According to DFT-r2SCAN, tetragonal CuSn3O4 (P4mm, #99) has a near-Fermi-level density of states (DOS, window half-width ≈ 0.2 eV) of 0.197 states/eV per atom. According to MS2, tetragonal Sr2ZrRuO6 (I4/m, #87) has a near-Fermi-level density of states (DOS, window half-width ≈ 0.2 eV) of 0.272 states/eV per atom, a spin polarisation near the Fermi level of -100 % and a largest local spin magnetic moment μ_spin of 1.418 μ_B. At the vdW-DF level, trigonal Co3Ni4Cu3 (P3m1, #156) ((0001) biaxial strain, ε = -1%) shows a near-Fermi-level density of states (DOS, window half-width ≈ 0.2 eV) of 0.908 states/eV per atom, a spin polarisation near the Fermi level of -58.13 % and a largest local spin magnetic moment μ_spin of 1.618 μ_B. At the revPBE level, hexagonal Hg6PAs (P-6m2, #187) (at 2 GPa) shows a near-Fermi-level density of states (DOS, window half-width ≈ 0.2 eV) of 0.454 states/eV per atom.